Computed values

FeRuO4 [P21/c]; DFT-HSE06; calculated min. direct gap: 1.51 eV
Sm3OsO7 [Cmcm]; DFT-r2SCAN; elastic constant C11: 293 GPa; elastic constant C12: 112 GPa; elastic constant C13: 127 GPa; elastic constant C22: 198 GPa; elastic constant C23: 56.0 GPa; elastic constant C33: 306 GPa